Calculated properties

- SrNiZn3 in Pm-3m: DFT (r2SCAN) occupation n_3d per Ni atom 9.1, DOS-weighted average of E − EF over occupied Ni 3d states -2.11 eV, occupation n_3d per Zn atom 10, DOS-weighted average of E − EF over occupied Zn 3d states -7.26 eV
- Sc4Au3Ge in R-3m: DFT (r2SCAN) occupation n_3d per Sc atom 1.9, DOS-weighted average of E − EF over occupied Sc 3d states -2.37 eV, occupation n_5d per Au atom 9.6, DOS-weighted average of E − EF over occupied Au 5d states -5.18 eV, occupation n_4s per Ge atom 1.5, DOS-weighted average of E − EF over occupied Ge 4s states -8.82 eV
- HfTiNi2Cu2Ga2 in P-4m2: DFT (r2SCAN) occupation n_3d per Cu atom 9.7, DOS-weighted average of E − EF over occupied Cu 3d states -3.72 eV, occupation n_4s per Ga atom 1.2, DOS-weighted average of E − EF over occupied Ga 4s states -7.55 eV, occupation n_4p per Ga atom 2.8, DOS-weighted average of E − EF over occupied Ga 4p states -3.50 eV
- C9H5F3Hg in P2_12_12_1: r2SCAN+rVV10 occupation n_5d per Hg atom 9.8, VBM-referenced center of mass of the occupied Hg 5d partial DOS -5.50 eV, occupation n_2p per C atom 2.7, VBM-referenced center of mass of the occupied C 2p partial DOS -3.66 eV, occupation n_1s per H atom 0.7, VBM-referenced center of mass of the occupied H 1s partial DOS -4.95 eV